Calculated properties

| crystal | case | functional | remark | ⁶⁷Zn C_Q [MHz] | EFG tensor asymmetry |
|---|---|---|---|---|---|
| amorphous InGaZnO4 | Zn atom (neighbours O at 1.85, 1.86 and 2.04 Å; nearest metal Ga at 2.94 Å; 2.52 Å from the defect) at an O vacancy (charge +2; the missing O was bonded to 2 In, 1 Ga and 1 Zn; nearest metals Zn at 2.5 Å, In at 2.5 Å, Ga at 2.7 Å, In at 2.8 Å and Zn at 3.1 Å) | DFT (r2SCAN) | such values missed their lab check; a learned potential made the glass | 48.8 | 0.81 |